First-principles data

Crystal; System; Method; Remark; Number of contacts per unit area between film Hf and electrode Co atoms [per nm²]; Closest Hf(film)···Co(electrode) contact [Å]; Average Hf(film)–Co(electrode) contact distance [Å]; Number of contacts per unit area between film Hf and electrode Al atoms [per nm²]; Closest Hf(film)···Al(electrode) contact [Å]; Average Hf(film)–Al(electrode) contact distance [Å]
CoAl(110)/FE-HfO₂(001) (Pca2_1)/CoAl(110) junction at zero bias (short circuit); 8 cation planes thick, CsCl-type CoAl strained to fit the film, abrupt single-domain model, polarization counted from cubic fluorite, at the interface that the polarization points toward; r²SCAN+rVV10; "not checked against measurements; the electrode is strained by up to 7.3%; the film reconstructed here"; 20.4; 2.74; 3.08; 20.4; 2.80; 3.10